Al(acac)(CH$_3$)$_2$ on the Rh(100) surface, acac: acetylacetonate by optB88-vdW//rev-vdW-DF2 (remark: the same calculation in rev-vdW-DF2 missed its lab check) → ΔE$_{ads}$ (negative for stable adsorption) -2.40 eV, formation energy relative to Al(s), CH$_4$(g), H$_2$O(g) and H$_2$(g) 1.91 eV
CH3 adsorbed on Mo(321) precovered with 6.3 Br per nm², 1.11 nm² cell by optB88-vdW//rev-vdW-DF2 (remark: the same calculation in rev-vdW-DF2 missed its lab check on clean surfaces) → ΔE$_{ads}$ (negative for stable adsorption) -2.10 eV, coverage-induced change in adsorption energy from the clean surface (positive if weaker) 0.66 eV